{"formula": "the gas-phase dissociative electron attachment e⁻ + Zr(iPr)(OMe)3 → Zr(iPr)(OMe)2 + OCH3⁻", "xc": "r²SCAN-D4//ωB97X-D3(BJ)", "remark": "not checked against measurements", "thermodynamic threshold energy at 0 K [eV]": 3.40}
{"formula": "the gas-phase dissociative ionization e⁻ + FeMe → Fe⁺ + CH3 + 2 e⁻", "xc": "PBE0-D3(BJ)//ωB97X-D3(BJ)", "remark": "not checked against measurements; a ground state's spin is unsure", "thermodynamic threshold energy at 0 K [eV]": 9.59}